Calculations on monoclinic Ce-Co-Al compound CeCoAl (#12) with r2SCAN yield a shear modulus μ of 47 GPa and a modulus of elasticity of 120 GPa.
With r2SCAN, we obtain for CuZnF5 (P21/c) a shear modulus μ of 22 GPa and a modulus of elasticity of 57 GPa.